DFT results

We ran TASK on r2SCAN geometries on zinc-doped BAs (F-43m) with a dopant concentration of 5.7×10²⁰ atoms/cm³ (1.56% of the boron replaced) (periodically repeated neutral dopants, lattice constants fixed at the undoped r2SCAN values, no SOC) (remark: the same calculation in HSE06 missed its lab check) and found that its optical effective mass of the undoped host at the same hole concentration in the rigid-band approximation is 0.292 m0 and its unscreened plasma energy of the undoped host in the rigid-band approximation at the same hole concentration is 1.64 eV.